Simulation summary

We ran r²SCAN+rVV10 on a surface O atom (bonded to Ti, and to In of the adsorbate; accepting an H bond from O; 0.1 Å below the adsorbate-free surface's top heavy atom) beside the adsorbed product of the step O-H* + InMe3 → O-InMe2* + CH4 on anatase TiO2(001) hydroxylated to 4.7 terminal OH groups/nm² (surface coverage 0.78 nm⁻²) (remark: the real surface's full reconstruction is left out; the product may have lower forms) and found that its O–Ti bond length is 1.74 Å, its bond length between surface O and adsorbate In is 2.22 Å and its H···A contact length of the accepted hydrogen bond (D = O) is 1.55 Å. When a surface O atom (bonded to 3 Ti, and to B of the adsorbate; 0.2 Å above the adsorbate-free surface's top heavy atom) beside intact adsorbed BCl3 on TiN(111), with a full layer of O in the places of the next N, and H on one O in three (coverage 1.08 per nm²) is calculated with r²SCAN+rVV10 (remark: an idealized termination), the O–Ti bond length is 2.17 Å and the bond length between surface O and adsorbate B is 1.47 Å.